Computed values

trigonal Fe<sub>2</sub>NbBa<sub>3</sub>O<sub>9</sub> (P-3m1, trigonal) by PBEsol → largest on-site spin moment 2.900 μ_B
rhombohedral MoGd<sub>6</sub>O<sub>12</sub> (R-3, rhombohedral) by AM05+U → largest on-site spin moment 6.859 μ_B